Computed values

HISS gives V_O near the a-Al₂O₃/a-InGaZnO₄ interface (3.1 Å into the amorphous Al2O3 from interface 2, at a site bonded to 3 Al, Fermi level at the VBM of amorphous InGaZnO4, against O2 molecules) (remark: one site in one model; not converged with the cell's size; a lower structure may be missing; not checked against measurements) an E_f (q = +2) of -3.00 eV.